When AgAuAl2O4(11-20) (P-6m2, No. 187) (7.2 Å thick) is calculated with r2SCAN meta-GGA, the γ_surf is 1.43 J m-2. When the (11-20) surface of ZrNbRuC (P-6m2) (4.7 Å film) is calculated with MACE-MPA-0 (machine-learned potential), the γ_surf is 2.11 J m-2. We ran HSE06 hybrid DFT on the (010) surface of PtNiCu2Al6 (Cm) (4.1 Å film) (remark: doubtful: it includes the strain energy of another functional's geometry) and found that its γ_surf is 1.44 J m-2. When the (110) surface of BaPt3As (Cmcm) (10.9 Å film) is calculated with HSE12s (remark: doubtful: it includes the strain energy of another functional's geometry), the γ_surf is 0.63 J m-2. When the (101) surface of Ti4FeRh (P4/mmm) (11.4 Å film) is calculated with BEEF-vdW (remark: doubtful: it includes the strain energy of another functional's geometry), the γ_surf is 2.31 J m-2. When full-Heusler HfNi2Sn(110) (6.6 Å thick) is calculated with r2SCAN meta-GGA, the γ_surf is 1.63 J m-2. When Mg2Au4AgAl(11-20) (R-3m, No. 166) (6.8 Å thick) is calculated with EAM (force field), the γ_surf is 0.81 J m-2. We ran r²SCAN+SOC on the (110) surface of Sc4TiIr5 (P4/mmm) (6.5 Å film) (remark: doubtful: it includes the strain energy of another functional's geometry) and found that its γ_surf is 2.07 J m-2. We ran r²SCAN+D3(BJ) on Pt5PdGe2Si(010) (Amm2, No. 38) (17.1 Å thick) (remark: doubtful: it includes the strain energy of another functional's geometry) and found that its γ_surf is 1.82 J m-2. We ran HSE06 hybrid DFT on the (100) surface of CaPtH4 (Immm) (9.6 Å film) and found that its γ_surf is 0.56 J m-2. We ran r²SCAN+SOC on the (001) surface of V2WSi6 (C222) (12.7 Å film) and found that its γ_surf is 2.11 J m-2. When the (001) surface of monoclinic FeAsO4 (P21/c) (11.0 Å film) is calculated with r²SCAN+rVV10 (remark: not the ground state; doubtful: it includes the strain energy of another functional's geometry), the γ_surf is 1.55 J m-2. When Ir3Si(101) (I4/mcm, No. 140) (10.9 Å thick) is calculated with DFT (PBEsol), the γ_surf is 2.63 J m-2. We ran r2SCAN meta-GGA on the (110) surface of MgPd2Cu (Fm-3m) (6.4 Å film) and found that its γ_surf is 1.43 J m-2. When Ba2CuZn(11-20) (R3m, No. 160) (6.7 Å thick) is calculated with r2SCAN meta-GGA, the γ_surf is 0.52 J m-2. We ran PET-MAD-S 1.6 (machine-learned potential) on the (0001) surface of Mn (P63/mmc) (9.9 Å film) and found that its γ_surf is 3.11 J m-2. When the (0001) surface of TaW2Mo2 (R-3m) (4.6 Å film) is calculated with HSE03 (remark: doubtful: it includes the strain energy of another functional's geometry), the γ_surf is 3.18 J m-2. We ran SevenNet-0 (machine-learned potential) on the (001) surface of ZrCrB (P4/nmm) (20.1 Å film) and found that its γ_surf is 1.22 J m-2. We ran r2SCAN meta-GGA on Fe4ZnGa(110) (C2/m, No. 12) (14.0 Å thick) and found that its γ_surf is 2.34 J m-2. When La2NiGa6(311) (Fm-3m, No. 225) (10.6 Å thick) is calculated with DFT-LDA (remark: doubtful: it includes the strain energy of another functional's geometry), the γ_surf is 1.20 J m-2. When PbSn2Te3(100) (Immm, No. 71) (9.0 Å thick) is calculated with r²SCAN+rVV10+SOC (remark: doubtful: it includes the strain energy of another functional's geometry), the γ_surf is 0.34 J m-2. We ran DFT-LDA on the (001) surface of SrGeN2 (P21/c) (5.2 Å film) (remark: doubtful: it includes the strain energy of another functional's geometry) and found that its γ_surf is 1.31 J m-2. When the (101) surface of CaSc4Zn5 (P4/mmm) (6.6 Å film) is calculated with PET-OMat-S (machine-learned potential), the γ_surf is 1.18 J m-2. When Tl2HgSnTe4(100) (I-42m, No. 121) (16.8 Å thick) is calculated with HISS+SOC (remark: doubtful: it includes the strain energy of another functional's geometry), the γ_surf is 0.14 J m-2.